Calculated properties

Crystal  Symmetry  Functional  Largest long-lived d-shell local moment in the paramagnetic state [Bohr magnetons]  max. instantaneous d moment [Bohr magnetons]  Ratio of the quasiparticle effective mass to the band mass
Zr4Ir2Co  R-3m  PBEsol+DMFT  0.766  1.582  1.614